Simulation summary

Formula  Space group  System  Method  Calculated band gap [eV]  experimental value
KMg4SbBi2  P4/mmm  -  DFT (PBEsol)  0.57  -
MgCuGa  P-62m  same cell size and shape as MgCuAl  HSE06 hybrid DFT  0.00  -
YLuV2O8  I-4m2  -  MS0  3.31  -
ZrV4W  F-43m  on the lattice of TiV4W  HSE06 hybrid DFT  0.00  -
In4PAs3  P-4m2  -  HSE06 hybrid DFT  0.62  -
La2Zr2O7 pyrochlore  -  -  PBE0  6.40  -
CaAu2Te2  P-3m1  -  r2SCAN+D4  0.00  -
Ta2ZrV2N5  P3m1  -  r2SCAN+SOC  0.00  -
MnRu2As  Fm-3m  -  optB86b-vdW+SOC  0.00  -
Hf2S2SeTe  P3m1  on the lattice of Ti2S2SeTe  HSE06 hybrid DFT  0.00  -
IrPd3  I4/mmm  -  HSE03  0.00  -
Hf2ZrPd3Zn6  Imm2  -  HSE06 hybrid DFT  0.00  -
Rb2CdF4  I4/mmm  (001) in-plane biaxial strain of +1.6%  DFT-LDA  3.88  -
Hf3S4Te2  P3m1  -  r2SCAN meta-GGA  0.00  -
TiAl3  Pmmm  -  HSE06 hybrid DFT  0.00  TiAl3 (phase not stated): band gap = 0 eV (metallic, no gap)
HfO2  Pca21  +2% biaxial strain in the (100) plane, other dimensions held  DFT (PBEsol)  4.21  unstrained HfO2 (amorphous): band gap = 5.7 eV (electron energy loss spectroscopy)